Task: estimate the r2SCAN meta-GGA result for Cd2SnSe3S in Cm (+1.2% uniaxial strain along [001]).
Answer: volume 29.3 Å³ per atom